We ran Ziman's formula (on r2SCAN's electron-phonon coupling, with PBEsol's spin-orbit correction) on AuCu3-type YbIn3 and found that its phonon-limited TCR at 300 K (r2SCAN, including any SOC correction) is 0.343 % per K.

We ran r2SCAN+rVV10 on perovskite DyGaO3 (remark: without LO-TO splitting) and found that its highest phonon wavenumber at q = 0 (without LO–TO splitting) is 681 cm-1.

We ran DFT-HSE06 on Zr2TlN MAX phase and found that its phonon mean-free-path at a normalised accumulated thermal conductivity of 0.5 at 300 K (Peierls–Boltzmann equation, HSE06) is 26.1 nm and its fractional four-phonon scattering rate Γ4/Γ_tot of heat-carrying phonons at 300 K from the HSE06 Boltzmann transport equation (BTE) is 6.7 %.

When rhombohedral Y4CuTe3 in #166 is calculated with DFT-HSE06, the calculated energy gap is 0.00 eV.